Computed values

Q: What does r²SCAN give for a dilute Ga solute in hexagonal Pd2Ge (space group P-62m) (remark: it replaces Ge; with a chemical potential of -1.15 eV for the replaced atom)?
A: The solution energy relative to the elemental solute is -1.48 eV.

Q: What does r²SCAN give for a dilute Sn impurity in Ru₃W (space group P6̄m2, No. 187) (remark: it replaces Ru; with a chemical potential of -0.06 eV for the replaced atom)?
A: The solution energy relative to the elemental solute is 0.08 eV.